First-principles data

DFT (r2SCAN) predicts that Cu5 Zn12 Zr2 in R$\bar{3}$m, #166 has a spectral width of the hyperbolic regime of 0.00 eV and an absorptive part ε$_{2}$ of the interband dielectric function averaged from 800 to 2500 nm of 53. DFT (r2SCAN) gives Mo2 Nb2 Ti5 in C2/m, #12 a spectral width of the hyperbolic regime of 0.00 eV and an absorptive part ε$_{2}$ of the interband dielectric function averaged from 800 to 2500 nm of 57.